TlZnCl3 (C2/m) was studied in DFT (PBEsol), where its lowest zone-center optical phonon frequency (negative if imaginary) equals 28.00 cm⁻¹.
A Si_{In} center (site 5 of 5) in In5AlAs6 (Pm) (1 in 10) was studied in SCAN+rVV10 (remark: doubtful: it includes the strain energy of another functional's geometry), where its substitution energy equals 1.25 eV.
Within HSE06 hybrid DFT, a (001)-oriented surface of MgAu8Al2 (C2/m) (12.4 Å film) is found to have a workfunction of 4.52 eV.
A Fe_{Zn} center in stannite Cu2ZnGeSe4 (I-42m) (1 in 4) was studied in vdW-DF2 (remark: doubtful: the moment doesn't fit the electron count, so bands are partly filled on this k-mesh), where its total spin magnetic moment of the cell equals 3.627 μ_B and its largest atomic spin magnetic moment equals 3.042 μ_B.
A neutral Va_{H} center in K2NaRhH6 (P-3m1) (30-atom cell) was studied in HSE06 hybrid DFT, where its calculated largest energy gap near the Fermi level equals 1.864 eV, its calculated occupied-unoccupied gap equals 1.519 eV, its total spin magnetic moment of the cell equals 1 μ_B and its largest atomic spin magnetic moment equals 0.343 μ_B.
Within DFT (PBEsol), a (11-20)-oriented surface of Mg2Zn3S2Te3 (R3m) (6.3 Å film) is found to have an ionization potential (IP) of 5.58 eV.
Within rVV10, a sheet of Mn2Ga2Se5 (P-3m1) (2 layers) (remark: not the ground state) is found to have a DOS near EF (about ±0.2 eV) of 0.284 states/eV per atom and a largest atomic spin magnetic moment of 4.263 μ_B.
Within r2SCAN meta-GGA, a neutral Va_{Cr} center in ZnCr2Te4 (Fd-3m) (28-atom cell) is found to have a DOS near EF (about ±0.4 eV) of 0.314 states/eV per atom, an electron spin polarization in an energy window around EF of 31.50 %, a total spin magnetic moment of the cell of 18.85 μ_B and a largest atomic spin magnetic moment of 3.293 μ_B.
Within optB86b-vdW, Pb substituting for Pd in Pd2TeSe6 (P-31m) (1 in 6) is found to have a DOS near EF (about ±0.4 eV) of 0.438 states/eV per atom.
A Pb_{As} center in SrRh2As2 (I4/mmm) (1 in 10) was studied in MS0 (remark: doubtful: it includes the strain energy of another functional's geometry), where its substitution energy equals 1.21 eV.
Within SOGGA, Ti2TaAg3Al6 (I4mm) is found to have a DOS near EF (about ±0.4 eV) of 0.641 states/eV per atom.
LaCo2SiN (Cmcm) was studied in HSE06 hybrid DFT, where its magnetic moment equals 0.76 Bohr magnetons per atom.
A Pd_{Al} center (site 2 of 2) in D022 TaAl3 (1 in 27) was studied in DFT (PBEsol), where its DOS near EF (about ±0.4 eV) equals 0.275 states/eV per atom.
Within r2SCAN meta-GGA, a (110)-oriented surface of Ca5Ga (P4/mmm) (5.3 Å film) is found to have a surface energy of 0.53 J m⁻².
Within PET-OMat-S (machine-learned potential), a neutral Pb_{S} center (site 1 of 3) in Pb8S7Se (Cmmm) (32-atom cell, from the pure elements) is found to have a formation energy of 2.97 eV.
A (001)-oriented surface of VCr2Pt8 (Immm) (11.5 Å film) was studied in DFT (PBEsol), where its workfunction equals 5.07 eV.
Within HSE06 hybrid DFT, SrCa2V2O8 (C2/m) is found to have a ΔHf of -2.96 eV per atom.
Ta substituting for Sb in Cu3SbSe4 (I-42m) (1 in 4) was studied in MACE-MPA-0 (machine-learned potential), where its substitution energy equals -1.32 eV.
MnIr3Al2 (P-3m1) was studied in DFT (PBEsol), where its lowest zone-center optical phonon frequency (negative if imaginary) equals 131.8 cm⁻¹.
Within PBE0, Sb substituting for Se (site 2 of 2) in Cd3S2Se (R3) (1 in 4) (remark: doubtful: a hybrid seldom loses a moment, so this one has probably kept a false state from its start) is found to have a calculated largest energy gap near the Fermi level of 0.931 eV, a calculated occupied-unoccupied gap of 0.000 eV, a total spin magnetic moment of the cell of 0.000 μ_B and a largest atomic spin magnetic moment of 0.000 μ_B.
Within v2-sregTM, a neutral Va_{Al} center (next to 9 Al and 3 W) in WAl5 (P-1) (36-atom cell) is found to have a DOS near EF (about ±0.4 eV) of 0.203 states/eV per atom.
TiAgZnIn (P4mm) was studied in PET-MAD-S 1.6 (machine-learned potential), where its lowest zone-center optical phonon frequency (negative if imaginary) equals 76.58 cm⁻¹.
Within HSE06 hybrid DFT, a (100) film of SrMgAg (about 9 Å thick (on the ordered crystal's own axes), with Cu for the outermost Ag) is found to have a workfunction of 2.93 eV.
Within HSE06 hybrid DFT, a (010)-oriented surface of In5N2As2Sb (Cm) (8.0 Å film) is found to have a calculated electronic band gap of 1.16 eV.